Computed values

crystal & case & theory & remark & Mo 3d5/2 BE (vs. E_F, one-point calibration to experiment) [eV] & Mo 3d5/2 CLS relative to the substrate component [eV] & Mo 3d5/2 core-level shift excluding final-state screening, relative to the same line of the substrate [eV] & final-state relaxation term in BE(Mo 3d5/2) − BE(substrate Mo 3d5/2) [eV] \\
\hline
half-monolayer (2×1) phase of O in triply coordinated sites on Mo(110) & surface Mo atom (bonded to H, O and 10 Mo; 1.1 Å below the adsorbate-free surface's top heavy atom) beside reacted GeH4 (split into GeH3 (on Mo) and H (on Mo)), coverage 0.89 per nm² & r2SCAN ΔSCF on r2SCAN+rVV10 geometries & its lab check passed, but had no case like this; other products may be lower & 228.10 & 0.20 & 0.28 & -0.08 \\